First-principles data

Crystal & Symmetry & Case & Theory & Remark & Result \\
\hline
methylated amorphous SiO2 (a model of SiOCH), with 2.8 Si-CH3 and 1.4 OH per nm², carrying the product of O-H* + Ru(PhEt)(Et-chd) → O-Ru(PhEt)(Et-chd·H)* & - & reaction Ru(PhEt)(Et-chd·H)* + H2 → RuH(PhEt)* + Et-chd·H2, 1.45 nm² cell & r2SCAN+rVV10 & one patch of a glass that a learned potential made; the slab may have a lower form & newly formed Ru-H bond length in the product 1.60 Å \\
GaInO$_{4}$Zn & P2/m & N-vacancy pair (N$_{O}$–v$_{O}$), with its cations ordered, on the O site with 2 Ga + 2 Zn neighbours at a mean 1.99 Å and the O site with 2 Ga + 2 Zn neighbours at a mean 2.03 Å, net spin 1 μB at charge 0 and 0 μB at charge -1 & HSE06 + one-dimensional multiphonon theory & one charge is never the lowest (negative U); from an extrapolated curve; other routes probably dominate; such values missed their lab check badly, and real capture can be far faster & hole-capture cross section of the -1 charge state at 300 K, direct multiphonon process 1e-22 cm²; hole-capture cross section of the -1 charge state at 150 K, direct multiphonon process 3.3e-24 cm²; hole-capture cross section of the -1 charge state at 450 K, direct multiphonon process 2.3e-21 cm²; direct multiphonon rate coefficient for hole capture at T = 300 K into the defect with initial charge q = -1 8.2e-16 cm³/s; E$_{a}$(σ$_{p}$) near 300 K, q = -1 before capture 0.18 eV \\
La$_{3}$Pd$_{4}$Si$_{4}$ & Immm & r2SCAN structure, axes a < b < c & r2SCAN + spin-orbit coupling & - & ballistic conductance per unit area across the (111) plane 0.483 ×10¹⁵ S/m² \\
CH3I adsorbed on Si-terminated PtSi(011) (axes b < a < c) & - & - & detailed balance with unit sticking on r2SCAN+rVV10//rev-vdW-DF2 & the same calculation in rev-vdW-DF2 missed its lab check on binding energies & desorption rate constant at 200 °C, log10(k/s⁻¹) 8.4; desorption rate constant at 300 °C, log10(k/s⁻¹) 9.5; desorption rate constant at 400 °C, log10(k/s⁻¹) 10.2 \\
the gas-phase abstraction Ru(CH2CHCHCH2)(PhEt) + OH → Ru(cyclo[C(CH2CH2)CHCHCHCHCH])(CH2CHCHCH2) + H2O & - & PhEt: ethylbenzene & ωB97M-V//ωB97X-D3(BJ) & this method missed its lab check on transition metals' reaction enthalpies & ΔH of reaction at 298 K -67.5 kJ mol⁻¹; ΔG of reaction at 100 °C and 1 bar -71.6 kJ mol⁻¹; ΔG of reaction at 200 °C and 1 bar -73.1 kJ mol⁻¹; ΔG of reaction at 300 °C and 1 bar -74.8 kJ mol⁻¹; ΔG of reaction at 400 °C and 1 bar -76.5 kJ mol⁻¹ \\
clean RuAl(110) & - & surface Al atom (bonded to 6 Ru and 3 Al, and to C and Mo of the adsorbate; level with the adsorbate-free surface's top heavy atom; one of 2 alike) beside intact adsorbed Mo(CO)6, coverage 1.00 per nm² & r2SCAN ΔSCF on r2SCAN+rVV10 geometries & its lab check passed, but had no case like this; at best metastable, as a reacted form is lower & Al 2p3/2 binding energy shift relative to the substrate peak 0.51 eV; initial-state contribution to the substrate-referenced aluminum 2p3/2 binding-energy shift 0.61 eV; Al 2p3/2 XPS shift due to final-state effects, measured from the substrate's own peak -0.10 eV \\
parallel-stacked bilayer MoSe$_{2}$ in AbA AbA registry & - & under a vertical pressure of 1 GPa, sites lettered from the bottom, anions in capitals & DFT-LDA & not checked against measurements & ΔE (ΔH under pressure) vs. AbA BcB stacking 115.66 meV per unit cell; interlayer distance between facing atomic planes 3.626 Å \\
amorphous In-Ga-Zn-O (In:Ga:Zn = 1:1:4) & - & O atom (bonded to 1 Ga and 3 Zn at 1.85 to 2.01 Å), defect-free, quenched sample 2 & HSE06 on r2SCAN geometries & such values missed their lab check; a learned potential made the glass & electric quadrupole coupling constant C_Q of the O-17 nucleus 2.16 MHz \\
dissociation of adsorbed CHOH into adsorbed CH and adsorbed OH on the Ru/Si-terminated (110) surface of CsCl-type RuSi & - & - & optB88-vdW//rev-vdW-DF2 & not checked against measurements & ΔE$_{r}$ (each adsorbed species calculated separately) -0.67 eV \\
bare silicon (001) surface with a 2×1 reconstruction & - & band of the bend of SiH bonded to three Si (2 modes per cell) at the reacting site after the step GeH4(g) → GeH3* + H* (at the two atoms of one dimer (bare Si and bare Si)), 2.4 nm² cell & DFT (PBEsol) & not checked against measurements; the product may have lower forms & infrared band strength per cell for out-of-plane polarisation 0.2 km/mol \\
reaction TaH3Cp2* + H* → TaH2Cp2* + H2* on Si-terminated TaSi2(10-12) & - & - & harmonic transition-state theory on optB88-vdW//rev-vdW-DF2 & the same calculation in rev-vdW-DF2 missed its lab check on barriers & 200 °C forward rate constant per site at unit coverages, log10(k/s⁻¹) 2.9; 300 °C forward rate constant per site at unit coverages, log10(k/s⁻¹) 4.7; 400 °C forward rate constant per site at unit coverages, log10(k/s⁻¹) 5.9; log₁₀(k_−1/s⁻¹), reverse step, per site with θ = 1 for each reacting adsorbate, T = 300 °C -1.4 \\
pseudomorphic Fe film on Ir(100) & - & 2 monolayers & r2SCAN+rVV10 & - & E$_{vac}$ − E$_{F}$ 4.14 eV; shortest interfacial bond length to substrate Ir 2.61 Å; QTAIM (Bader) charge per atom of the first layer 0.30 e; magnitude of the topmost atomic layer's Hirshfeld magnetic moment per atom (spin only) 3.25 μ_B; surface-layer d-band centre with respect to the Fermi level -1.64 eV \\
Si$_{0.5}$Ge$_{0.5}$(100)-(2×1) slab with every dimer atom bonded to a single F & - & etch step (*Ge)2(*GeF)SiF + H(g) → (*Ge)2SiHF + *GeF• (H• breaking the Si-Ge dimer bond, from the Si side), at a site where one Si atom starts bonded to F at 1.59, Ge at 2.38, Ge at 2.39, Ge at 2.46 Å, 1.22 nm² cell & r2SCAN+rVV10 & this method missed its lab check on barriers; no saddle was found; one random arrangement of the alloy; semilocal DFT tends to lower or remove radicals' barriers & activation energy from the initial state 0.00 eV \\
intermediate in the aqueous cleavage of the Si-N bond of Si(NHSiH3)3-NH2 (a cluster model of silicon nitride) by H2PO4⁻ & - & 3 further explicit waters, etchant at 1 mol/L, associative path; at this point: adduct & B3LYP-D4/C-PCM & - & length of the Si–N bond to the leaving group 2.090 Å; new-bond length d(Si–O) 1.782 Å; bond angle between the newly attached and departing groups 175 deg \\
gas-phase dissociative ionization e⁻ + AsH2(OSiMe3) → AsH(OSiMe3)⁺ + H + 2 e⁻ & - & - & B2GP-PLYP-D3(BJ)//ωB97X-D3(BJ) & not checked against measurements & thermodynamic threshold (T = 0 K) 10.43 eV \\
BaF$_{2}$(111) & - & reaction Ba* + 2 F* + CH4(g) → Ba vacancy + BaF(CH3)(g) + HF(g) at a top Ba atom (originally bonded to 7 F), 1.48 nm² cell & ωB97M-V//r2SCAN+rVV10 & r2SCAN+rVV10 missed its lab check on which materials etch & ΔE$_{rxn}$ per atom removed (overall reaction) 9.06 eV \\
gas-phase dissociative electron attachment e⁻ + EtC≡CEt → CH3CH2CC + C2H5⁻ & - & parent molecule: 3-hexyne & B2GP-PLYP-D3(BJ)//ωB97X-D3(BJ) & not checked against measurements & thermodynamic threshold (T = 0 K) 5.68 eV \\
gas-phase dissociation In(acac)⁻ → In⁻ + acac & - & acac: acetylacetonato & ωB97M-V//ωB97X-D3(BJ) & not checked against measurements; an atom's spin-orbit lowering may be too small; the ion is at best metastable & energy of dissociation at 0 K 3.60 eV \\
Ga$_{2}$O$_{3}$ in the amorphous state & - & O atom (bonded to 3 Ga; 2.41 Å from the defect) at an O vacancy (charge 0; the missing O was bonded to 4 Ga; nearest metals Ga at 1.4 Å, Ga at 2.0 Å, Ga at 2.1 Å, Ga at 2.2 Å and Ga at 3.4 Å) & HSE06 on r2SCAN geometries & such values missed their lab check; a learned potential made the glass & electric quadrupole coupling constant C_Q of the O-17 nucleus 5.86 MHz \\
gas-phase reaction VFCl3 → VCl3 + F & - & - & ωB97M(2)//PBE0-D3(BJ) & - & bond strength as the dissociation enthalpy at T = 298 K 452.9 kJ mol⁻¹ \\
the reaction MoO2(C2H5)I* → MoO2I* + C2H5* on Mo(110) & - & - & r2SCAN+rVV10//rev-vdW-DF2 & this method puts whole depositions too far uphill; a bond is so stretched that an adsorbate may be little more than its pieces & ΔE$_{r}$ (each adsorbed species calculated separately) -0.52 eV \\
Mo(110)/2 ML Ru(0001)/Mo(110) (bcc/hcp/bcc) stack & - & listed from the bottom up, matched at 14:15:14 surface cells, strained by up to 1.8%, each crystal's close-packed rows turned from the last one's by 11° then 11° & r2SCAN + Landauer transport & this method missed its lab check on sharp joins of pure metals; an idealized interface; a layer is distorted or partly rebuilt & resistance-area product 1.12 fΩ m²; average probability of electron reflection 56.8 %; Landauer conductance per unit area 0.5056 ×10¹⁵ S/m² \\
Si2ON2 & Cmc21 & La on Si's site & HSE06 hybrid DFT & the carriers may be the host's own; not checked against measurements & zero-phonon line for electron capture in charge state 0 4.70 eV; relaxation energy for electron capture in charge state 0 1.63 eV; ⟨ħω⟩ (e⁻ capture, initial q = 0) 77 meV; classical NMP barrier (e⁻ capture, initial charge state 0) 1.45 eV; peak photon energy emitted if electron capture by the 0 charge state is radiative 3.07 eV; emission FWHM at 300 K for electron capture in charge state 0 0.88 eV \\
ZnTe & F-43m & Ga on Zn's site at the intrinsic stacking fault on (111), charge +1 & PBEsol on r2SCAN geometries & not checked against measurements & dopant segregation energy at the site closest to the fault plane, taken from the side of the polar fault with the lower dopant energy, negative values meaning segregation is favored 0.005 eV; dopant segregation energy at the most favorable site near the fault, taken from the side of the polar fault with the lower dopant energy, negative values meaning segregation is favored 0.000 eV \\